Calculated properties

We ran r²SCAN+D3(BJ) on CdSe [P3_221, No. 154] (keeping the HgSe lattice) and found that its computed band gap Eg is 0.4 eV. Experimentally, unstrained CdSe (hexagonal, P63mc) has a band gap of 1.7 eV.

We ran r²SCAN0 on BIn3P3Sb [Amm2, No. 38] and found that its computed band gap Eg is 1.8 eV.